DFT results

a-InGaZnO4 model prepared by cooling at 270 K/ps, O atom (bonded to 2 In and 1 Zn; to 2 In and 2 Zn without the defect; 2.32 Å from the defect) at an O vacancy holding one H (charge -1; as H on metal; the missing O was bonded to 2 In and 1 Ga; nearest metals Zn at 1.7 Å, In at 2.0 Å, In at 2.5 Å, Zn at 3.0 Å and Ga at 3.5 Å) by HSE06 on r²SCAN geometries (remark: such values missed their lab check; a learned potential made the glass; it may ionize in a larger cell; metals trap two of the electrons, and in HSE06 such forms are almost never as stable as charge +1) => NQCC C_Q for ¹⁷O 6.66 MHz